DFT results

compound & case & functional & remark & result \\
\hline
amorphous Si$_{3}$N$_{4}$, surface groups: 4.3 NH$_{2}$/nm² + 4.3 NH/nm² & reaction RuO4 → RuO4* (in which the surface's Si-N bond parts) at a full inhibitor layer of pivalic acid (bound by tBuCOOH + NH2* → C5H9O2* + NH3; 3.4 per nm²), less one molecule per cell,, surface cell area 1.16 nm² & rev-vdW-DF2//r2SCAN+rVV10 & not checked against measurements; from a constrained structure, not a true saddle; its edge-sharing tetrahedra may be unusually reactive; one patch of a glass that a learned potential made; the slab has a lower form & E$_{TS}$ − E(separated reactants) 5.88 eV; energy barrier with respect to the adsorbed state 6.47 eV; inhibitor-induced shift in transition-state energy (inhibited minus uninhibited surface, each at its best site) 5.55 eV \\
amorphous Al$_{2}$O$_{3}$ surface with an OH density of 7.2 nm⁻² & reaction O-[C4H12NSi]* + Mo(NtBu)2(NMe2)2 → O-Mo(NtBu)2(NMe2)* + [C4H12NSi]NMe2 (Mo(NtBu)2(NMe2)2 = bis(tert-butylimido)bis(dimethylamido)molybdenum) at a full inhibitor layer of bis(dimethylamino)dimethylsilane (bound by SiMe2(NMe2)2 + H* → SiC4H12N* + C2H7N; 1.8 per nm²), less one molecule per cell,, surface cell area 1.11 nm² & ωB97M-V//r2SCAN+rVV10 & not checked against measurements; an unconfirmed saddle; one patch of a glass that a learned potential made; other bonds change too; the slab has a lower form & E$_{TS}$ − E(separated reactants) 0.06 eV \\
low-cristobalite SiO$_{2}$(101) with 4.9 single silanol groups per square nanometre & reaction O-Zr(C5H5)(NMe2)2* + O3 → O-Zr(NMe2)2(C5H5O3)* (oxidant's insertion; following O-H* + ZrCp(NMe2)3 → O-Zr(C5H5)(NMe2)2* + HNMe2; the grafted Zr is bonded to one O of the surface), 1.63 nm² supercell & r2SCAN+rVV10 & not checked against measurements; one determinant describes ozone poorly & saddle-point energy relative to the separated reactants -0.23 eV; ΔE‡_rev 0.66 eV \\
bare (110) face of tungsten & reaction Ta(NMe2)5 → Ta(NMe2)4* + NMe2* (Ta(NMe2)5 = pentakis(dimethylamido)tantalum), surface cell area 1.13 nm² & rev-vdW-DF2//r2SCAN+rVV10 & r2SCAN+rVV10 missed its lab check on barriers & E$_{TS}$ − E(separated reactants) -2.04 eV \\
bare (0001) face of ruthenium & reaction [C5H6O2]H* + HfCl4 → [C5H6O2]HfCl3* + HCl at a full inhibitor layer of acetylacetone (enol) (bound by Hacac → C5H7O2* + ½ H2; 2.5 per nm²), surface cell area 1.57 nm² & r2SCAN+rVV10 & not checked against measurements & E$_{TS}$ − E(separated reactants) 0.13 eV; energy barrier with respect to the adsorbed state 1.46 eV; ΔE$_{rxn}$ (separated reactants → separated products) -0.70 eV \\
bare (111) face of copper & reaction Hf(OiPr)4 → Hf(OiPr)3* + OiPr* (Hf(OiPr)4 = tetraisopropoxohafnium) at a full inhibitor layer of acetylacetone (enol) (bound by Hacac → C5H7O2* + ½ H2; 2.7 per nm²), surface cell area 1.48 nm² & r2SCAN+rVV10 & not checked against measurements; an unconfirmed saddle; the inhibitors move aside, over an unknown barrier & E$_{TS}$ − E(separated reactants) -0.45 eV; energy barrier with respect to the adsorbed state 0.54 eV; inhibitor-induced shift in transition-state energy (inhibited minus uninhibited surface, each at its best site) 0.99 eV \\
clean TiN (100) facet & reaction [C6H3N3]H* + RuO4 → [C6H3N3]ORuO2(OH)* at a full inhibitor layer of benzotriazole (bound by benzotriazole → C6H4N3* + ½ H2; 5.0 per nm²), less one molecule per cell,, surface cell area 1.78 nm² & optB88-vdW//r2SCAN+rVV10 & not checked against measurements & E$_{TS}$ − E(separated reactants) 0.24 eV; reaction energy from the separated reactants to the adsorbed products -1.35 eV \\
fluorinated silicate glass (SiOF) containing 7 at.% F (Si$_{36}$F$_{8}$O$_{68}$ cell) & reaction Si-F + HF → Si-F + HF of one molecule with one Si-F bond, at one 1.58 Å bond picked for a low transition state, with the attacked Si bonded to F at 1.58, O at 1.60, O at 1.61 and O at 1.61 Å, and the leaving F to Si at 1.58 Å, the 2nd of 2 such & r2SCAN+rVV10 & barely checked against measurements; the glass is a bond-switching model; probably about 0.2 eV too low, to judge by coupled cluster on molecules & E(TS) − E(free molecule) − E(empty glass) 1.03 eV; E$_{TS}$ − E(lowest state of the molecule beside the bond) 1.50 eV \\